DFT results

Compound  Space group  Case  Theory  Remark  Result
Al2N4ScY  C2/m, no. 12  -1.2% (010) biaxial strain  r²SCAN  -  total energy per atom referenced to zero strain 3.852 meV per atom; avg. in-plane stress (+ = tension) -4.906 GPa
rocksalt strontium oxide  -  +0.75% uniaxial strain parallel to [001]  PET-OMat-S (machine-learned potential)  -  total energy per atom referenced to zero strain 0.379 meV per atom; applied uniaxial stress (σ > 0 for tension) 0.945 GPa
Pt2S8Se2Sn3  P3m1, no. 156  -1.5% uniaxial strain parallel to [11-20]  PET-OMat-S+D3(BJ) (machine-learned potential)  -  total energy per atom referenced to zero strain 1.746 meV per atom; applied uniaxial stress (σ > 0 for tension) -1.831 GPa
cubic dicalcium silicide  -  +4.5% uniaxial strain parallel to [001]  PBEsol  -  total energy per atom referenced to zero strain 14.68 meV per atom; applied uniaxial stress (σ > 0 for tension) 3.517 GPa
Ag6BaMg4Sr  P6/mmm, no. 191  +4.5% biaxial (10-10) strain at constant perpendicular cell length  PBEsol  doubtful  total energy per atom referenced to zero strain 31.75 meV per atom
CdCu2Se4Si  Pmn2_1, no. 31  +2% uniaxial strain parallel to [100]  PBEsol  -  total energy per atom referenced to zero strain 1.885 meV per atom; applied uniaxial stress (σ > 0 for tension) 1.385 GPa
IrNaTe2  P6_3/mmc, no. 194  -0.75% (0001) biaxial strain  PBEsol  -  total energy per atom referenced to zero strain 1.135 meV per atom; avg. in-plane stress (+ = tension) -0.943 GPa
ordered Mg0.5Zn0.5O  Pmn2_1, no. 31  +0.8% (001) biaxial strain  rigid-ion Morse (force field)  -  total energy per atom referenced to zero strain 0.295 meV per atom; avg. in-plane stress (+ = tension) 0.470 GPa